DFT results

amorphous In-Ga-Zn oxide (In:Ga:Zn = 1:3:6), O atom (bonded to 1 Ga and 2 Zn; 2.63 Å from the defect) at interstitial H (charge +1; as a hydroxyl; nearest metals Ga at 2.2 Å, Zn at 2.3 Å, Zn at 2.3 Å, Zn at 2.7 Å and Zn at 2.8 Å)
functional: DFT-r2SCAN
remark: such values missed their lab check; a learned potential made the glass; includes a lasting rearrangement of the glass
quadrupole coupling C_Q of ¹⁷O: 3.56 MHz
field-gradient asymmetry η: 0.38